First-principles data

| Compound | Symmetry | Case | Theory | Remark | Result |
|---|---|---|---|---|---|
| Al₇BN₈ | Cm, No. 8 | Sn_Al defect, Wyckoff position 4b at (0.34, 0.24, 0.17), most favourable chemical potential limit for the defect | r2SCAN with HSE06 band edges | - | formation energy with the Fermi level at midgap 1.94 eV |
| pyrite-type MgTe2 | Pa-3 | (210) surface, ending in half a plane of Mg over Te | r2SCAN+rVV10 | - | specific surface energy 0.56 J m⁻² |
| Sr₂ZnPdO₅ | Cmc2₁, No. 36 | Hᵢ defect, assuming phase equilibrium with the bulk decomposition products | r2SCAN with HSE06 band edges | - | formation energy in the +1 charge state with the Fermi level at the valence band maximum -0.56 eV; formation energy in the -1 charge state with the Fermi level at the valence band maximum 2.48 eV |
| β-Si₃N₄ | - | Oᵢ defect | r2SCAN with HSE06 band edges | - | zero-phonon line for electron capture in charge state -1 3.18 eV; reorganization energy for electron capture by the q = -1 defect 1.62 eV; average phonon energy ⟨ħω⟩ for electron trapping at a defect of charge -1 91 meV; Huang–Rhys factor (lower bound) for electron capture in the -1 charge state 17.7; classical barrier for electron capture by multiphonon emission at a center of charge -1 0.38 eV; vertical emission energy for radiative electron capture by the -1 state 1.56 eV |
| Ag₀.₆₃₃Cu₀.₃₆₇GaO₂ | R3̄m, No. 166 | random substitutional alloy | r2SCAN meta-GGA | - | mean atomic volume 11.6 Å³ per atom |
| ordered Hf₀.₅Zr₀.₅O₂ | Pc, No. 7 | nearest-neighbor Si_Hf–Sc_Hf pair, chemically ordered alloy | PBE0 | - | charge-state transition level (-/0) referenced to the VBM 1.62 eV |
| K₃MnCrO₈ | R3m, No. 160 | V_O defect, 9b site (0.18, 0.82, 0.3), in equilibrium with the compound's decomposition products | r2SCAN with HSE06 band edges | further charges may be stable | formation energy in the +1 charge state with the Fermi level at the valence band maximum -0.48 eV |
| In2SiF6 | Fmmm | - | HSE06 hybrid DFT | - | theoretical E_g (1L) 4.81 eV |
| stannite Ag₂CdGeSe₄ | - | Sb_Ge defect | r2SCAN+rVV10 with HSE06 band edges | - | E_ZPL (hole capture, initial charge 0) 0.67 eV; Franck-Condon shift d_FC for capture of a hole by a center of charge 0 0.28 eV; average vibrational quantum for hole capture by a center of charge 0 20 meV; Huang–Rhys factor S (lower bound, hole capture, q = 0) 13.8; crossing-point barrier for nonradiative multiphonon hole capture by the center in charge state 0 0.14 eV; luminescence band maximum for radiative capture of a hole by the defect with charge 0 0.40 eV |
| BiMnS2Cl | Pnma | (100) surface, ending in half a plane of S over Bi | r2SCAN meta-GGA | - | specific surface energy 0.30 J m⁻² |
| monoclinic HfO₂ | P2₁/c, No. 14 | nearest-neighbor Nᵢ–Si_Hf pair | HSE06 hybrid DFT | N_i can rearrange into a lower defect | binding energy (Fermi level at the host's own trapped hole's level, energy released on pairing) 2.68 eV; binding energy (Fermi level in the middle of the gap, energy released on pairing) 1.45 eV; binding energy (neutral pair from neutral constituents, energy released on pairing) 1.37 eV |
| GaSi23 | Pm-3n | (100) surface, ending in Ga (out of GaSi6) over 2 Si and, on the other side, ending in 6 Si (out of GaSi6) over 2 Si | r2SCAN meta-GGA | - | avg. surface energy γ_s 1.19 J m⁻²; mean tensile surface stress τ (in-plane average) -0.8 N/m |
| Sc2Se2S | C2/m | Sc vacancy, site 2d at 0 0.5 0.5 | HSE06 hybrid DFT | - | charge-state transition level (-/+) referenced to the VBM 0.38 eV; charge-state transition level (-/+) under the CBM 1.15 eV; charge-state transition level (3-/-) referenced to the VBM 0.41 eV; charge-state transition level (3-/-) under the CBM 1.12 eV |
| ordered Sn₀.₁₂₅Ge₀.₈₇₅ | P4̄3m, No. 215 | dilute B_Ge defect | r2SCAN meta-GGA | with a chemical potential of 0.0 eV for the replaced atom | enthalpy of dissolution of the solute from its elemental form 1.02 eV |
| CeHf₇O₁₆ | P1, No. 1 | single Ce ↔ Hf site swap, charge: 0 | r2SCAN meta-GGA | - | energy required to interchange two atoms on nearby lattice sites -0.07 eV |
| Sc₂PTe₂ | R3̄m, No. 166 | - | r2SCAN+rVV10 | - | E_exf 21.8 meV Å⁻²; exfoliation energy E_exf 55 meV/atom; Fermi-level DOS of the isolated layer 0.44 per eV per atom; work function of the layer 5.69 eV; vertical distance between the top and bottom atoms of a layer 6.89 angstrom |
| ordered Hg₀.₅Cd₀.₅S | Pna2₁, No. 33 | Li_Cd defect | HSE06 hybrid DFT | - | charge-state transition level (-/+) referenced to the VBM 0.32 eV; charge-state transition level (-/+) under the CBM 1.00 eV |
| Sc₀.₂₅Dy₀.₇₅AlO₃ | Pnma, No. 62 | random substitutional alloy | r2SCAN meta-GGA | - | mean Sc–O NN distance 2.32 angstrom; mean Dy–O NN distance 2.39 angstrom |
| Mg2SnSiP4 | I-4 | Mg on Sn's site, in the growth that favours it most | r2SCAN with HSE06 band edges | further charges may be stable | formation energy in the -1 charge state with the Fermi level at the valence band maximum 3.11 eV; formation energy in the -2 charge state with the Fermi level at the valence band maximum 4.03 eV |
| Na₂PdO₂ | Immm, No. 71 | Hᵢ defect | DD-RSH-CAM | - | charge-state transition level (0/+) referenced to the VBM 2.77 eV; charge-state transition level (0/+) under the CBM 2.09 eV; charge-state transition level (-/0) referenced to the VBM 3.79 eV; charge-state transition level (-/0) under the CBM 1.06 eV |
| Ga₂AlN₃ | Imm2, No. 44 | V_Ga defect | HSE06 hybrid DFT | further charges may be stable | charge-state transition level (0/3+) referenced to the VBM 0.91 eV; charge-state transition level (0/3+) under the CBM 2.86 eV; charge-state transition level (-/0) referenced to the VBM 1.87 eV; charge-state transition level (-/0) under the CBM 1.89 eV; charge-state transition level (2-/-) referenced to the VBM 2.09 eV; charge-state transition level (2-/-) under the CBM 1.67 eV |
| TbBi2O4Br | P4/mmm | Zr on Tb's site | HSE06 hybrid DFT | 4f levels left out | charge-state transition level (0/+) referenced to the VBM 2.27 eV; charge-state transition level (0/+) under the CBM 0.00 eV |
| parawollastonite (CaSiO₃) | P2₁/c, No. 14 | Li_Ca defect, 4e site at (0.03, 0.12, 0.25), most favorable growth conditions for the defect | r2SCAN with HSE06 band edges | further charges may be stable | formation energy with the Fermi level at midgap 0.41 eV |
| Sc₂S₃ | C2/m, No. 12 | Hf_Sc defect, 4g (0, 0.33, 0), in the defect's most favourable growth limit | r2SCAN with HSE06 band edges | - | formation energy with the Fermi level at midgap -0.91 eV |